First-principles data

compound  space group  system  theory  remark  result
InCdNb6  Pm-3, #200  -  DFT-PBEsol  -  volume 18 Å³/atom
PbZrBa2O6  P4/mmm, #123  -  SevenNet-l3i5 (machine-learned potential)  -  formation energy -2.5 eV/atom
Ge2SiN4  P21/m  -1.5% biaxial strain in the (001) plane  SevenNet-0 (machine-learned potential)  -  volume 12 Å³/atom
Pb2Pd  I4/mcm, #140  at 1.5 GPa  DFT-PBEsol  -  change in volume -1.758 %
tetradymite-type Sb2SeTe2  R-3m  +1.6% biaxial strain in the (0001) plane  PBE+D3(BJ)  -  strain normal to the (0001) plane -1.758 %
HfLaNO2  Pmma, #51  -  DFT-PBEsol  -  formation energy -2.8 eV/atom
BaPbZr2O6  Pmm2  +1.6% uniaxial strain along [001]  MACE-MPA-0 (machine-learned potential)  -  volume 15 Å³/atom
AlGaN2  P3m1, #156  +2% uniaxial strain along [11-20], other dimensions held  DFT (LDA)  -  energy relative to the unstrained cell 4.601 meV/atom; uniaxial stress, positive in tension 7.292 GPa
Ga2ScBP4  Pm, #6  at 4 GPa  GLLB-SC  -  calculated smallest direct gap 1.527 eV
Ti2NbTa3C6  C2, #5  at 20 GPa  optB88-vdW  -  calculated band gap 0.0 eV
YNbCu2Si4  P4mm  -  LAK  doubtful: it includes the strain energy of another functional's geometry  formation energy -0.3 eV/atom
Sn2CdMgO6  R3, #146  +1% biaxial strain in the (0001) plane, other dimensions held  DFT-PBEsol  -  mean distance to the nearest neighbour 2.085 Å; shortest distance from Mg to its first shell of neighbours 2.102 Å; longest distance from Mg to its first shell of neighbours 2.220 Å
WSe3  P4/ncc, #130  -  PBE0  -  calculated band gap 1.4 eV
AgMo  Cmmm, #65  -  DFT-PBE  -  density of states within about 0.2 eV of the Fermi level 0.674 states/eV per atom; mean Fermi velocity 5.652 10⁵ m/s
Zn3MgSe4  P3m1, #156  -  r2SCAN+D3(BJ)-ATM  -  static dielectric constant 9
SnCsI2Br perovskite  P4/mmm, #123  P4/mmm order  DFT-r2SCAN  -  lattice constant a 6.241 Å; lattice constant c 5.810 Å; density 4.295 g/cm³; mean distance to the nearest neighbour 3.263 Å